Calculated properties

RbCrF5 [Pmc21] by HSE06 → largest sphere-integrated Cr moment magnitude 1.60 μB
tetragonal Co4 Nb1 Sc3 [No. 139] by r2SCAN (remark: metallic, and in good metals electrons carry most of the heat) → Pugh's ratio B/G 1.67, vl 5.96 km/s, sound velocity vT (shear mode) 3.44 km/s, average speed of sound 3.81 km/s, Debye temperature 458 K, κ_min 1.2 W/(m K)
tetragonal Cs2 F5 O1 W1 [No. 107] by r2SCAN with spin–orbit coupling → spin contribution to the magnetization 0.06 T
monoclinic Al1 O12 P4 Tl1 [No. 12] by r2SCAN → ΔHf -2.40 eV/atom
orthorhombic zinc tantalate [No. 44] by r2SCAN → elastic modulus c11 406 GPa, elastic modulus c12 48.8 GPa, elastic modulus c13 177 GPa, elastic modulus c22 417 GPa, elastic modulus c23 82.4 GPa, elastic modulus c33 296 GPa
hexagonal La5 Sn3 Y1 [No. 193] by r2SCAN → size of the spin moment per yttrium atom with spin-orbit interaction included 0.63 μB, net spin moment μS from a spin-orbit calculation 5.18 μB per formula unit
orthorhombic As1 Fe1 Se1 [No. 31] by r2SCAN → plasma energy ħω_p 1.05 eV, r.m.s. Fermi speed 2.93 ×10⁵ m/s, ρ0 × λ 146 ×10⁻¹⁶ Ω m², smallest principal plasma frequency 0.83 eV, ħω_p (max) 1.25 eV, ρ × λ (best axis) 129 ×10⁻¹⁶ Ω m²
rhombohedral Bi6 Pb1 Te10 [No. 166] by r2SCAN+rVV10 shifted to the HSE06 gap → refractive index in the long-wavelength limit 4.97, high-frequency dielectric constant ε∞ 24.7, n at 589 nm 7.39, long-wavelength refractive-index anisotropy 0.195, refractive-index anisotropy at 589 nm 0.895, direct absorption onset at α = 1 μm⁻¹ 1.10 eV